Calculations on the Pt_Ni defect in orthorhombic Ta-Rh-Ni compound Ta2Rh5Ni (Pbam) (1-in-4 replacement) with r2SCAN yield a substitution energy of -0.70 eV.
Calculations on the Pt_Fe defect in L12 FePd3 (1-in-8 replacement) with HSE06 yield a density of states within about 0.4 eV of the Fermi level of 0.432 states/eV per atom, a spin polarisation near the Fermi level of -40.95 %, a net spin moment of the cell of 32.18 μB and a largest spin moment on one atom of 3.823 μB.
With r2SCAN+rVV10, we obtain for the (110) face of orthorhombic Zr4N (zirconium nitride) (Cmce) (film 8.4 angstroms in thickness) a density of states within about 0.2 eV of the Fermi level of 1.034 states/eV per atom.
With r2SCAN, we obtain for Te substituting for Se in Ag2CdSiS2Se2 (C2) (1 in 8) a lattice constant a of 13.08 Å, a lattice constant b of 5.705 Å, a lattice constant c of 5.714 Å, a mean distance from the doped site to its nearest neighbour of 2.510 Å and a change in volume per atom of 1.260 %.
Calculations on the As_i^{0} defect in hexagonal SrRhAs (strontium rhodium arsenide) (P63/mmc) (periodic cell with 24 atoms) with r2SCAN yield a density of states within about 0.4 eV of the Fermi level of 0.582 states/eV per atom.
With r2SCAN+SOC, we obtain for the Zr_Hf defect (6-fold site) in Ti2Ni-type Hf2Rh (1-in-16 replacement) a density of states within about 0.4 eV of the Fermi level of 0.797 states/eV per atom.
Calculations on the (100) surface of FePd2Cu (I4/mmm) (9.7 Å film) with HSE06 (remark: doubtful: the cells may be in different spin or electronic states, so their differences needn't come from the stated change) yield a density of states within about 0.2 eV of the Fermi level of 0.200 states/eV per atom, a spin polarisation near the Fermi level of -15.49 % and a largest spin moment on one atom of 3.751 μB.
Calculations on the Mn_Nb defect in cubic Nb (Im-3m) (1-in-54 replacement) with r2SCAN+rVV10 yield a density of states within about 0.4 eV of the Fermi level of 1.303 states/eV per atom.